Calculations on a (021) slab of radium nitrate (space group P-1, no. 2) with r2SCAN+rVV10 yield a specific surface energy of 0.26 J m-2.

With r²SCAN, we obtain for the (103) surface of TiPd2 (space group I4/mmm) a specific surface energy of 1.87 J m-2.

With r2SCAN+rVV10, we obtain for a (025) slab of Li2S12W5 (space group P2, no. 3) (remark: may be polar) a specific surface energy of 0.90 J m-2.

With r2SCAN+rVV10, we obtain for a (112) slab of Be4CdTe5 (space group C2, no. 5) a specific surface energy of 0.50 J m-2.

Calculations on a (0001) slab of Ge40Sb7 (space group P31m, no. 157) with r2SCAN+rVV10 yield a specific surface energy of 0.35 J m-2.

With r²SCAN, we obtain for a (10-12) slab of N6Re3Sc (space group P6322, no. 182) a specific surface energy of 2.16 J m-2.

Calculations on a (01-11) slab of N3NaTi2 (space group P-3m1, no. 164) with r²SCAN yield a specific surface energy of 1.43 J m-2.

With r²SCAN, we obtain for a (10-13) slab of HfN2Ta (space group P63/mmc, no. 194) a specific surface energy of 1.63 J m-2.

With r2SCAN+rVV10, we obtain for the (21-30) surface of Au2InBi2 (space group P63/mmc) a specific surface energy of 0.62 J m-2.

With r2SCAN+rVV10, we obtain for a (110) slab of ordered Ta0.75Nb0.25 (space group Fm-3m, no. 225) a specific surface energy of 2.77 J m-2.

Calculations on a (010) slab of BCa6H3Mn8Na2O45Si15 (space group P1, no. 1) with r2SCAN+U (remark: may be polar) yield a specific surface energy of 0.97 J m-2.

With r2SCAN+rVV10, we obtain for a (11-1) slab of AgBi15F32O8 (space group P1, no. 1) (remark: may be polar) a specific surface energy of 0.50 J m-2.

Calculations on the (001) surface of BaMg2Si2 (space group I4/mmm) with r²SCAN yield a specific surface energy of 0.83 J m-2.

Calculations on a (01-18) slab of AlCdSbSe (space group R3m, no. 160) with r2SCAN+rVV10 yield a specific surface energy of 0.64 J m-2.

With r²SCAN, we obtain for the (10-11) surface of CaY3CuAu3Si4 (space group P63/mmc) a specific surface energy of 1.19 J m-2.

Calculations on the (321) surface of HfSb2 (space group I4/mcm) with r2SCAN+rVV10 yield a specific surface energy of 1.32 J m-2.

With r²SCAN, we obtain for a (01-12) slab of BaLa2NiS2 (space group P-3m1, no. 164) (non-spin-polarized) a specific surface energy of 0.51 J m-2.

Calculations on a (001) slab of α-zinc diphosphide with r²SCAN yield a specific surface energy of 0.62 J m-2.

With r²SCAN, we obtain for a (112) slab of Pd3S (space group Cmcm, no. 63) a specific surface energy of 1.02 J m-2.

With r²SCAN, we obtain for a (101) slab of FeRh2Zn (space group I4/mmm, no. 139) a specific surface energy of 2.32 J m-2.

With r²SCAN, we obtain for a (100) slab of Ba6O18Te2Ti3 (space group Immm, no. 71) a specific surface energy of 0.79 J m-2.

Calculations on a (10-2) slab of GeO6Sn2 (space group P21/c, no. 14) with r²SCAN yield a specific surface energy of 1.34 J m-2.

Calculations on the (010) surface of VMn8Si2B9 (space group Cmcm) with r²SCAN yield a specific surface energy of 1.80 J m-2.

With r²SCAN, we obtain for the (131) surface of TiVB3 (space group Cmcm) a specific surface energy of 3.26 J m-2.

Calculations on a (331) slab of AlLiPt2 (space group Fm-3m, no. 225) with r2SCAN+rVV10 yield a specific surface energy of 1.80 J m-2.

Calculations on a (100) slab of Ag5Hf12Os6Re3 (space group Cmmm, no. 65) with r²SCAN yield a specific surface energy of 1.27 J m-2.

With r2SCAN+rVV10, we obtain for a (112) slab of F4KTl3 (space group P4/nmm, no. 129) a specific surface energy of 0.29 J m-2.

Calculations on the (-111) surface of Rb4Ag2H3I4F5 (space group P1) with r2SCAN+rVV10 (remark: perhaps lowered by a distortion) yield a specific surface energy of 0.26 J m-2.

With r2SCAN+rVV10, we obtain for a (001) slab of Ag2SbY4 (space group I-42d, no. 122) a specific surface energy of 1.17 J m-2.

Calculations on a (10-11) slab of LiMgNaSbSe4Tl (space group R3m, no. 160) with r²SCAN yield a specific surface energy of 0.32 J m-2.

Calculations on a (111) slab of Ir2O6Pd (space group P42/mnm, no. 136) with r²SCAN yield a specific surface energy of 1.60 J m-2.

With r²SCAN, we obtain for a (321) slab of Ca4Ga6O13 (space group I-43m, no. 217) (remark: may be polar) a specific surface energy of 1.23 J m-2.